{"compound": "Ni7Pt5", "space_group": "C2/m, No. 12", "system": "Pd substitutional on Ni (site 2 of 3), 1 in every 21 substituted", "method": "HSE06", "remark": "doubtful: it includes the strain energy of another functional's geometry", "substitution energy E_sub [eV]": 0.33}
{"compound": "CaPtSb", "space_group": "Pnma", "system": "Bi substituting for Sb, 1 in 8", "method": "PBEsol", "substitution energy E_sub [eV]": 0.63}
{"compound": "SrSi2", "space_group": "R-3m, No. 166", "system": "Ba substitutional on Sr, 1 in every 8 substituted", "method": "r2SCAN", "remark": "doubtful: it includes the strain energy of another functional's geometry", "substitution energy E_sub [eV]": 0.20}
{"compound": "TaLaBa2O6", "space_group": "R-3, No. 148", "system": "Y substitutional on Ba, 1 in every 8 substituted", "method": "LDA", "remark": "doubtful: it includes the strain energy of another functional's geometry", "substitution energy E_sub [eV]": 0.90}